Computed values

Task: estimate the r2SCAN+rVV10 result for Cs₂MgSnCl₆ (Fm3̄m).
Answer: magnetic moment 0.00 μB/atom

Task: estimate the phonons alone in r2SCAN, at 300 K result for Hf₂PdSb₃ (P4̄m2).
Answer: mean free path of electrons at 300 K 5.1 nm

Task: estimate the r2SCAN result for Mg₂ZnN₂ (P3̄m1).
Answer: volume 11.2 Å³/atom

Task: estimate the a fit to the RPA's screening (on r2SCAN's bands) result for LiTl2InF6 (Fm-3m).
Answer: inverse range of the screening 1.31 Å⁻¹